DFT results

Sr3GaN3 (P63/m), Mg on Ga's site by HSE → transition level above valence band (+3/0) 0.45 eV, transition level below conduction band (+3/0) 0.98 eV, transition level above valence band (0/-1) 0.56 eV, transition level below conduction band (0/-1) 0.86 eV